PBEsol gives Ba4BiSb (I4mm) (-3% biaxial strain in the (001) plane, other dimensions held) (remark: doubtful) an average DOS within approximately ±0.2 eV of the Fermi level of 0.710 states/eV per atom.
PBEsol gives Ni2ZnGe (Fm-3m) an average DOS within approximately ±0.2 eV of the Fermi level of 0.472 states/eV per atom, an average Fermi velocity of 6.420 10⁵ m/s, a polycrystalline shear modulus in the Voigt-Reuss-Hill approximation of 40.63 GPa, a Hill-averaged Young's modulus of 113.2 GPa, a C11 of 192.4 GPa and a C12 of 166.9 GPa.
PBEsol gives cubic perovskite BaRuO3 (at 4 GPa) an average DOS within approximately ±0.2 eV of the Fermi level of 0.713 states/eV per atom, an electron spin polarization in an energy window around EF of 2.85 %, a polycrystalline shear modulus in the Voigt-Reuss-Hill approximation of 97.12 GPa, a Hill-averaged Young's modulus of 250.1 GPa, a C11 of 330.7 GPa and a C12 of 129.1 GPa.
PBEsol gives In2Ga2PBi3 (Pmm2) (on the lattice of In2Al2PBi3) an average DOS within approximately ±0.2 eV of the Fermi level of 0.101 states/eV per atom.
r2SCAN gives NbMoS3Se (P3m1) (at 1 GPa) an average DOS within approximately ±0.2 eV of the Fermi level of 0.436 states/eV per atom.
PBEsol gives Ni2PdSn (Fm-3m) (on the lattice of Ni2CuSn) an average DOS within approximately ±0.2 eV of the Fermi level of 0.546 states/eV per atom, an average Fermi velocity of 6.061 10⁵ m/s and a max. atomic spin moment ms of 0.000 μ_B.
AM05 gives ZrN (P63/mmc) (-0.5% uniaxial strain along [0001]) an average DOS within approximately ±0.2 eV of the Fermi level of 0.256 states/eV per atom.
LDA gives In2PSb (R3m) an average DOS within approximately ±0.2 eV of the Fermi level of 0.058 states/eV per atom.
rev-vdW-DF2 gives MnVN2Br2 (P-6m2) (+1.5% biaxial strain in the (0001) plane) an average DOS within approximately ±0.2 eV of the Fermi level of 0.489 states/eV per atom, an electron spin polarization in an energy window around EF of 28.48 %, a max. atomic spin moment ms of 4.217 μ_B, a strain energy per atom of 4.562 meV atom⁻¹ and an average in-plane stress (tensile positive) of 2.750 GPa.
rev-vdW-DF2 gives CuO (Cmce) (+1.2% biaxial strain in the (001) plane) an average DOS within approximately ±0.2 eV of the Fermi level of 0.757 states/eV per atom, a strain energy per atom of 1.717 meV atom⁻¹ and an average in-plane stress (tensile positive) of 2.110 GPa.
PBEsol predicts that gamma''-FeN (-0.8% uniaxial strain along [110]) has an average DOS within approximately ±0.2 eV of the Fermi level of 0.644 states/eV per atom, an average Fermi velocity of 3.708 10⁵ m/s, a strain energy per atom of 0.439 meV atom⁻¹ and an applied uniaxial stress (σ > 0 for tension) of -1.851 GPa.
PBEsol gives Co2PI (P-6m2) an average DOS within approximately ±0.2 eV of the Fermi level of 0.821 states/eV per atom and an average Fermi velocity of 2.917 10⁵ m/s.
RPBE gives Zr2NO (R-3m) an average DOS within approximately ±0.2 eV of the Fermi level of 0.394 states/eV per atom and an average Fermi velocity of 7.135 10⁵ m/s.
PBE gives Ag5CuSn2 (Pmm2) (-1.2% uniaxial strain along [100]) an average DOS within approximately ±0.2 eV of the Fermi level of 0.293 states/eV per atom, a strain energy per atom of 0.605 meV atom⁻¹ and an applied uniaxial stress (σ > 0 for tension) of -0.775 GPa.
PBE predicts that ZrTiSi4 (F222) (-2.4% uniaxial strain along [100]) has an average DOS within approximately ±0.2 eV of the Fermi level of 0.359 states/eV per atom, a strain energy per atom of 8.054 meV atom⁻¹ and an applied uniaxial stress (σ > 0 for tension) of -6.919 GPa.
PBE gives Ni3Sn2Sb2 (C2/m) (+2% biaxial strain in the (100) plane, other dimensions held) an average DOS within approximately ±0.2 eV of the Fermi level of 0.446 states/eV per atom.